Simulation summary

compound & space group & case & theory & electron effective mass [m_e] \\
\hline
CdHgZn3S5 & R3m & +1.6% biaxial strain in the (0001) plane, other dimensions held & r²SCAN & 0.15 \\